Calculated properties

Y$_{2}$NpO$_{6}$ in Immm / r²SCAN+U / mean Bader charge (Y): 2.27 e / mean Bader charge (Np): 2.85 e / mean Bader charge (O): -1.23 e
LaSc$_{4}$Ga$_{5}$ in P4/mmm / r2SCAN / mean Bader charge (La): 1.08 e / mean Bader charge (Sc): 1.38 e / mean Bader charge (Ga): -1.32 e
Nb$_{6}$C$_{5}$ in P3$_{1}$12 / r2SCAN / mean Bader charge (Nb): 1.56 e / mean Bader charge (C): -1.88 e
Nb$_{2}$WMo$_{2}$ in Cmcm / r2SCAN / mean Bader charge (Nb): 0.64 e / mean Bader charge (W): -0.61 e / mean Bader charge (Mo): -0.33 e
La$_{8}$NTe$_{3}$S$_{3}$ in R-3m / r²SCAN+rVV10 / mean Bader charge (La): 1.39 e / mean Bader charge (N): -1.91 e / mean Bader charge (Te): -1.42 e / mean Bader charge (S): -1.65 e
tetragonal lanthanum carbide / r2SCAN / mean Bader charge (La): 1.85 e / mean Bader charge (C): -0.92 e
CaN$_{2}$I$_{2}$ in C2/m / r²SCAN+rVV10 / mean Bader charge (Ca): 1.52 e / mean Bader charge (N): -0.01 e / mean Bader charge (I): -0.75 e
ZrTe in P-6m2 / r2SCAN / mean Bader charge (Zr): 1.26 e / mean Bader charge (Te): -1.26 e
Nb$_{2}$PtZn$_{3}$ in P6$_{3}$/mmc / r2SCAN / mean Bader charge (Nb): 0.89 e / mean Bader charge (Pt): -1.58 e / mean Bader charge (Zn): -0.07 e
Ba$_{2}$UOsO$_{8}$ in P-1 / r2SCAN / mean Bader charge (Ba): 1.66 e / mean Bader charge (U): 2.95 e / mean Bader charge (Os): 2.47 e / mean Bader charge (O): -1.09 e
C$_{18}$H$_{11}$F in P2$_{1}$ / r²SCAN+rVV10 / mean Bader charge (C): 0.00 e / mean Bader charge (H): 0.07 e / mean Bader charge (F): -0.69 e
KGeAs in P6$_{3}$mc / r²SCAN+rVV10 / mean Bader charge (K): 0.74 e / mean Bader charge (Ge): 0.03 e / mean Bader charge (As): -0.77 e
Hf2ZnGa in Amm2 / r2SCAN / mean Bader charge (Hf): 1.14 e / mean Bader charge (Zn): -1.05 e / mean Bader charge (Ga): -1.23 e
Ca$_{2}$YTe$_{3}$ in Immm / r²SCAN+rVV10 / mean Bader charge (Ca): 1.42 e / mean Bader charge (Y): 1.73 e / mean Bader charge (Te): -1.53 e
Ag$_{5}$Te$_{6}$ in C2/m / r²SCAN+rVV10 / mean Bader charge (Ag): 0.15 e / mean Bader charge (Te): -0.13 e
CaNi2Zn5 in Immm / r2SCAN / mean Bader charge (Ca): 1.40 e / mean Bader charge (Ni): -0.67 e / mean Bader charge (Zn): -0.01 e
Pa$_{3}$TeI$_{7}$ in P3m1 / r²SCAN+rVV10 / mean Bader charge (Pa): 1.73 e / mean Bader charge (Te): -0.97 e / mean Bader charge (I): -0.60 e
Ta$_{3}$Cr in P4/mmm / r2SCAN / mean Bader charge (Ta): 0.09 e / mean Bader charge (Cr): -0.26 e
Ti8Sn2Te in C2/m / r2SCAN / mean Bader charge (Ti): 0.54 e / mean Bader charge (Sn): -1.48 e / mean Bader charge (Te): -1.39 e
C$_{16}$H$_{34}$Cu$_{2}$N$_{8}$O$_{2}$PtS$_{4}$ in P-1 / r²SCAN+rVV10 / mean Bader charge (N): -1.20 e / mean Bader charge (H): 0.08 e / mean Bader charge (Cu): 1.13 e / mean Bader charge (Pt): 0.26 e / mean Bader charge (C): 0.36 e / mean Bader charge (O): -1.17 e
NbWCo in Fddd / r2SCAN / mean Bader charge (Nb): 0.90 e / mean Bader charge (W): 0.08 e / mean Bader charge (Co): -0.98 e
Be$_{3}$Mn$_{4}$Si$_{3}$O$_{12}$Te in P-43n / r²SCAN+U / mean Bader charge (Be): 1.77 e / mean Bader charge (Mn): 1.43 e / mean Bader charge (Si): 3.32 e / mean Bader charge (O): -1.66 e / mean Bader charge (Te): -1.08 e
neodymium aluminum oxide perovskite in R-3c / r2SCAN / mean Bader charge (Nd): 2.20 e / mean Bader charge (Al): 2.59 e / mean Bader charge (O): -1.60 e
La$_{2}$SnBi$_{6}$ in C2/m / r²SCAN+rVV10 / mean Bader charge (La): 1.37 e / mean Bader charge (Sn): -0.39 e / mean Bader charge (Bi): -0.39 e